Calculated properties

At the r2SCAN level, orthorhombic La1 Rh1 Sb1 [Pnma] shows a bulk modulus of 98 GPa. At the r2SCAN level, tetragonal Cu1 Nb2 Si2 [P4/mbm] shows a total magnetic moment per atom of 0.00 μB/atom. According to r2SCAN, tetragonal Li1 Si1 [I4₁/a] has a crystallographic density D_x of 1.87 g cm⁻³, an energy above the lowest-energy combination of other phases of -1 meV per atom, a cohesion energy of 3.33 eV per atom and a N(E_F) of 0.01 per eV per atom. As measured, it has a density of 1.852 g/cm³. According to r2SCAN, ilmenite-type CuVO₃ [R-3] has a lowest antisite pair formation energy of 1.80 eV.